[DD-RSH-CAM] wurtzite BeO, Pb on the Be site: Pb–O nearest-neighbour bond length for charge -1 = 2.19 Å, lead displacement from the lattice site in the -1 charge state = 0.19 Å, Pb–O nearest-neighbour bond length for charge -2 = 2.21 Å, lead displacement from the lattice site in the -2 charge state = 0.25 Å, Pb–O nearest-neighbour bond length for charge -4 = 2.19 Å, lead displacement from the lattice site in the -4 charge state = 0.29 Å
[DD-RSH-CAM] YAG (Y3Al5O12), Pb on the Y site: Pb–O nearest-neighbour bond length for charge +1 = 2.19 Å, lead displacement from the lattice site in the +1 charge state = 0.00 Å, Pb–O nearest-neighbour bond length for charge -1 = 2.47 Å, lead displacement from the lattice site in the -1 charge state = 0.00 Å